Computed values

Within DD-r2SCANH with spin-orbit coupling, Mg8TeS7 in F-43m is found to have a theoretical bandgap energy of 4.04 eV.
Within r2SCAN, orthorhombic Hf2CdCaO6 in No. 26 is found to have a theoretical bandgap energy of 3.86 eV.